DFT results

- ordered Mg₀.₄Cd₀.₂Zn₀.₄Se (I4̄m2, #119): HISS softest optical mode frequency at q = 0 (negative if unstable) 41.07 cm-1